Relaxed structures from a DFT study of these cases, among others:
- the reaction HF(g) → HF(surface, split or whole) on amorphous Si2N2O with 1.7 NH2, 3.4 OH and 3.4 NH per nm², after adsorbing 0.8 HF per nm²
- the removal of one surface atom as NH3(g) on amorphous Si2N2O with 1.7 NH2, 3.4 OH and 3.4 NH per nm², after adsorbing 0.8 HF per nm²
- the removal of one surface atom as H2O(g) on amorphous Si2N2O with 1.7 NH2, 3.4 OH and 3.4 NH per nm², after adsorbing 0.8 HF per nm²
- the reaction HF(g) → HF(surface, split or whole) on amorphous Si2N2O with 1.7 NH2, 3.4 OH and 3.4 NH per nm², after adsorbing 1.7 HF per nm²
- the removal of one surface atom as NH3(g) on amorphous Si2N2O with 1.7 NH2, 3.4 OH and 3.4 NH per nm², after adsorbing 1.7 HF per nm²
- the removal of one surface atom as H2O(g) on amorphous Si2N2O with 1.7 NH2, 3.4 OH and 3.4 NH per nm², after adsorbing 1.7 HF per nm²
- the reaction HF(g) → HF(surface, split or whole) on amorphous Si2N2O with 1.7 NH2, 3.4 OH and 3.4 NH per nm², after adsorbing 3.4 HF per nm²
- the removal of one surface atom as NH3(g) on amorphous Si2N2O with 1.7 NH2, 3.4 OH and 3.4 NH per nm², after adsorbing 3.4 HF per nm²

They can include metastable forms and reference structures, such as a clean host or a free molecule. Learned potentials proposed many of the starting structures, and made any amorphous part.

The surface at one coverage (F6H30N38O18Si35), relaxed in r2SCAN+rVV10 with the first 43 atoms held:
127
Lattice="10.922 0 0 0.0679 10.7905 0 0 0 31" pbc="T T F"
H 0.708 9.594 2
H 10.115 7.177 2.79
N 0.896 10.101 2.853
H 7.609 5.787 2.981
H 4.85 7.588 3.139
H 3.106 3.447 3.18
H 0.412 4.178 3.151
H 6.426 8.573 3.28
H 3.903 5.499 3.486
H 7.761 3.693 3.649
O 9.733 1.228 3.785
H 4.053 0.94 3.923
N 7.094 8.241 3.956
Si 10.594 10.637 3.956
N 2.712 3.195 4.079
Si 4.576 6.609 4.206
Si 7.427 6.565 4.23
Si 10.137 7.73 4.165
N 9.49 9.339 4.226
N 7.232 0.273 4.261
Si 1.631 9.395 4.302
H 3.095 9.39 4.338
N 7.762 3.069 4.436
Si 1.142 3.917 4.402
H 6.286 0.528 4.525
Si 8.35 1.501 4.583
N 0.922 7.84 4.628
Si 3.59 1.934 4.909
Si 7.85 9.495 4.861
N 6.018 6.035 5.082
N 8.939 6.819 5.06
N 0.775 10.541 5.269
N 3.588 7.161 5.469
O 0.424 2.97 5.571
N 1.164 5.246 5.554
Si 1.85 6.815 5.665
O 4.874 2.335 5.835
O 2.588 1.441 6.069
Si 8.107 3.356 6.133
N 8.503 1.684 6.304
N 9.365 4.446 6.44
Si 9.002 6.091 6.548
Si 0.161 4.258 6.594
Si 1.46 0.437 6.601
N 7.668 9.658 6.611
Si 6.156 5.468 6.722
N 6.654 3.828 6.959
Si 3.828 7.177 7.196
O 2.373 9.956 7.223
Si 7.796 0.534 7.253
Si 5.535 2.567 7.276
N 7.513 6.276 7.397
N 2.089 7.201 7.371
O 4.772 5.861 7.5
O 10.257 6.557 7.495
N 0.456 1.01 7.894
N 6.307 1.163 7.889
N 0.744 3.887 8.144
O 4.4 8.387 8.124
Si 1.731 8.725 8.066
N 0.064 9.028 8.187
O 4.378 3.077 8.315
Si 7.92 9.229 8.337
N 8.823 10.721 8.541
H 1.325 4.595 8.583
Si 10.489 10.586 8.704
Si 10.291 7.6 8.78
Si 0.688 2.368 8.928
Si 7.729 6.425 9.118
N 8.66 7.898 9.093
Si 5.867 0.354 9.345
N 6.555 9.544 9.334
H 9.229 4.582 9.449
N 4.164 0.123 9.527
Si 3.973 9.184 9.551
N 2.337 8.745 9.669
Si 4.472 3.667 9.813
F 5.939 4.272 9.899
N 2.003 2.139 9.985
O 10.309 2.417 9.994
N 8.575 5.179 9.95
N 6.411 6.893 10.018
O 3.462 4.928 10.127
H 5.584 6.328 10.088
N 0.255 7.046 10.132
O 10.812 10.697 10.322
O 6.596 1.125 10.564
Si 3.299 1.177 10.59
H 10.791 6.249 10.627
H 1.881 2.818 10.74
Si 6.354 8.467 10.685
Si 1.524 7.901 10.918
N 4.296 2.51 11.021
N 4.702 8.696 11.021
Si 10.283 1.232 11.118
H 4.217 7.976 11.544
Si 8.316 4.674 11.573
Si 3.216 5.291 11.7
O 8.876 1.018 11.846
Si 7.388 1.659 11.843
H 4.96 2.409 11.778
O 7.571 3.26 11.792
N 2.481 6.795 11.85
N 2.842 0.253 11.98
O 7.227 8.656 12.008
H 1.59 9.796 12.012
O 1.097 8.938 12.108
F 9.797 4.507 12.159
F 0.356 1.535 12.315
H 3.655 10.426 12.289
F 2.278 4.188 12.358
H 7.565 6.745 12.415
H 8.173 8.904 12.393
O 4.64 5.253 12.469
N 7.424 5.741 12.558
H 2.496 0.805 12.756
H 2.443 7.104 12.816
H 10.291 9.13 12.812
N 6.46 1.287 13.209
N 9.374 9.213 13.258
H 6.207 0.325 13.383
Si 5.973 5.446 13.362
H 9.265 10.178 13.55
H 6.545 1.824 14.057
H 9.386 8.637 14.092
F 6.083 4.155 14.27
F 5.68 6.667 14.323

The surface at one coverage (F8H32N38O18Si35), relaxed in r2SCAN+rVV10 with the first 43 atoms held:
131
Lattice="10.922 0 0 0.0679 10.7905 0 0 0 31" pbc="T T F"
H 0.708 9.594 2
H 10.115 7.177 2.79
N 0.896 10.101 2.853
H 7.609 5.787 2.981
H 4.85 7.588 3.139
H 3.106 3.447 3.18
H 0.412 4.178 3.151
H 6.426 8.573 3.28
H 3.903 5.499 3.486
H 7.761 3.693 3.649
O 9.733 1.228 3.785
H 4.053 0.94 3.923
N 7.094 8.241 3.956
Si 10.594 10.637 3.956
N 2.712 3.195 4.079
Si 4.576 6.609 4.206
Si 7.427 6.565 4.23
Si 10.137 7.73 4.165
N 9.49 9.339 4.226
N 7.232 0.273 4.261
Si 1.631 9.395 4.302
H 3.095 9.39 4.338
N 7.762 3.069 4.436
Si 1.142 3.917 4.402
H 6.286 0.528 4.525
Si 8.35 1.501 4.583
N 0.922 7.84 4.628
Si 3.59 1.934 4.909
Si 7.85 9.495 4.861
N 6.018 6.035 5.082
N 8.939 6.819 5.06
N 0.775 10.541 5.269
N 3.588 7.161 5.469
O 0.424 2.97 5.571
N 1.164 5.246 5.554
Si 1.85 6.815 5.665
O 4.874 2.335 5.835
O 2.588 1.441 6.069
Si 8.107 3.356 6.133
N 8.503 1.684 6.304
N 9.365 4.446 6.44
Si 9.002 6.091 6.548
Si 0.161 4.258 6.594
Si 1.461 0.44 6.608
N 7.686 9.665 6.63
Si 6.145 5.445 6.72
N 6.656 3.813 6.98
Si 3.824 7.151 7.199
Si 7.79 0.55 7.275
Si 5.499 2.564 7.317
O 2.389 9.97 7.256
N 7.508 6.272 7.385
O 10.282 6.65 7.383
N 2.083 7.214 7.37
O 4.76 5.833 7.491
N 0.464 1.043 7.892
N 6.303 1.153 7.953
N 0.776 3.97 8.121
Si 1.755 8.735 8.089
O 4.409 8.32 8.174
O 4.342 3.053 8.317
N 0.093 9.08 8.253
Si 7.943 9.239 8.353
H 1.366 4.686 8.534
N 8.823 10.742 8.574
Si 10.323 7.613 8.705
Si 10.501 10.656 8.729
Si 0.847 2.443 8.881
Si 7.804 6.399 9.072
N 8.695 7.896 9.094
Si 5.854 0.304 9.399
H 9.006 4.317 9.398
N 6.591 9.496 9.39
Si 3.974 9.066 9.62
N 4.237 10.773 9.579
N 2.312 2.274 9.651
N 2.333 8.642 9.712
N 8.894 5.254 9.772
O 10.458 2.481 9.927
Si 3.906 3.384 9.885
N 0.228 6.884 10.034
F 5.417 4.135 10.149
H 5.697 6.114 10.089
N 6.496 6.737 10.051
O 10.722 0.008 10.374
O 3.078 4.76 10.354
Si 3.147 1.07 10.452
O 6.476 1.105 10.719
Si 6.373 8.332 10.668
Si 10.119 5.784 10.821
Si 1.444 7.787 10.907
Si 10.265 1.403 11.109
N 4.741 8.542 11.065
N 4.161 2.227 11.191
H 8.047 1.16 11.266
F 2.388 0.173 11.534
F 10.873 4.599 11.522
H 0.442 9.612 11.503
H 4.267 7.811 11.587
H 7.029 5.227 11.651
O 8.839 1.344 11.817
Si 3.048 5.218 11.906
H 8.24 8.383 11.924
Si 5.579 1.747 11.96
F 9.443 6.563 12.049
N 2.336 6.767 11.966
O 7.297 8.562 12
O 0.729 8.803 11.97
F 0.328 1.677 12.322
O 4.506 5.264 12.616
O 6.287 2.969 12.743
N 7.026 5.306 12.668
H 5.161 10.364 12.709
F 2.182 4.199 12.776
H 7.019 6.302 12.875
H 2.294 7.145 12.906
H 7.911 4.938 13.002
N 5.207 0.504 13.109
H 2.286 2.092 13.261
Si 5.574 4.299 13.448
H 3.504 1.056 13.734
H 0.67 9.752 13.779
H 5.865 0.437 13.875
N 2.605 1.505 14.031
F 4.41 3.415 14.227
H 10.592 0.178 14.321
H 1.857 0.797 14.271
N 0.584 10.445 14.523
H 2.824 2.131 14.8
F 6.138 4.852 14.857
H 0.417 9.941 15.386

The surface at one coverage (F8H32N38O18Si35), relaxed in r2SCAN+rVV10 with the first 43 atoms held:
131
Lattice="10.922 0 0 0.0679 10.7905 0 0 0 31" pbc="T T F"
H 0.708 9.594 2
H 10.115 7.177 2.79
N 0.896 10.101 2.853
H 7.609 5.787 2.981
H 4.85 7.588 3.139
H 3.106 3.447 3.18
H 0.412 4.178 3.151
H 6.426 8.573 3.28
H 3.903 5.499 3.486
H 7.761 3.693 3.649
O 9.733 1.228 3.785
H 4.053 0.94 3.923
N 7.094 8.241 3.956
Si 10.594 10.637 3.956
N 2.712 3.195 4.079
Si 4.576 6.609 4.206
Si 7.427 6.565 4.23
Si 10.137 7.73 4.165
N 9.49 9.339 4.226
N 7.232 0.273 4.261
Si 1.631 9.395 4.302
H 3.095 9.39 4.338
N 7.762 3.069 4.436
Si 1.142 3.917 4.402
H 6.286 0.528 4.525
Si 8.35 1.501 4.583
N 0.922 7.84 4.628
Si 3.59 1.934 4.909
Si 7.85 9.495 4.861
N 6.018 6.035 5.082
N 8.939 6.819 5.06
N 0.775 10.541 5.269
N 3.588 7.161 5.469
O 0.424 2.97 5.571
N 1.164 5.246 5.554
Si 1.85 6.815 5.665
O 4.874 2.335 5.835
O 2.588 1.441 6.069
Si 8.107 3.356 6.133
N 8.503 1.684 6.304
N 9.365 4.446 6.44
Si 9.002 6.091 6.548
Si 0.161 4.258 6.594
Si 1.46 0.432 6.6
N 7.684 9.654 6.606
Si 6.158 5.464 6.718
N 6.659 3.823 6.966
Si 3.825 7.157 7.202
O 2.386 9.962 7.222
Si 7.804 0.527 7.259
Si 5.543 2.554 7.296
N 7.505 6.3 7.378
O 10.293 6.576 7.423
N 2.091 7.214 7.374
O 4.772 5.841 7.498
N 0.441 0.997 7.889
N 6.318 1.142 7.922
N 0.761 3.876 8.127
Si 1.75 8.741 8.08
O 4.4 8.335 8.169
N 0.081 9.033 8.22
Si 7.947 9.196 8.319
O 4.464 3.088 8.409
N 8.82 10.706 8.549
H 1.213 4.629 8.637
Si 10.328 7.564 8.744
Si 10.483 10.583 8.721
Si 0.687 2.361 8.905
H 9.219 4.424 8.977
Si 7.816 6.37 9.092
N 8.703 7.873 9.071
N 6.576 9.455 9.316
Si 5.887 0.276 9.362
N 4.181 0.066 9.524
N 8.825 5.107 9.605
Si 3.981 9.125 9.595
N 2.321 8.787 9.697
N 2.005 2.082 9.933
Si 4.566 3.627 9.933
O 10.312 2.45 9.968
N 0.328 6.953 10.04
F 6.074 4.091 10.136
O 3.644 4.947 10.234
H 5.759 6.191 10.246
N 6.6 6.742 10.18
O 10.75 10.742 10.366
Si 3.291 1.133 10.525
H 8.675 4.692 10.51
H 10.847 6.131 10.478
O 6.562 1.021 10.64
H 1.888 2.743 10.703
Si 6.407 8.373 10.684
Si 1.486 7.889 10.903
N 4.76 8.538 10.985
Si 10.236 1.32 11.131
N 4.238 2.437 11.089
H 0.553 9.719 11.601
Si 2.941 5.279 11.674
F 2.814 0.276 11.786
F 1.676 4.309 11.763
O 8.842 1.185 11.886
H 4.888 2.343 11.853
N 2.414 6.846 11.875
H 4.339 8.64 11.907
O 7.307 8.718 11.979
O 0.866 8.906 12.032
Si 7.236 1.262 12.072
F 0.348 1.602 12.29
H 8.126 8.189 12.28
O 6.93 2.804 12.552
F 8.955 4.458 12.562
H 2.894 7.369 12.612
H 9.598 6.51 12.7
H 10.212 8.022 12.795
O 3.943 4.917 12.889
H 6.846 6.158 12.93
N 9.385 7.456 12.996
H 6.761 10.103 13.203
N 6.543 0.313 13.284
Si 7.641 4.002 13.332
N 6.618 5.341 13.49
H 2.627 9.434 13.595
N 3.562 9.059 13.725
H 4.192 9.857 13.709
Si 5.027 5.154 14.036
H 9.273 7.427 14.004
H 6.611 0.643 14.235
H 3.616 8.647 14.648
F 8.132 3.485 14.737
F 4.575 6.385 14.913
F 5.043 3.875 14.957
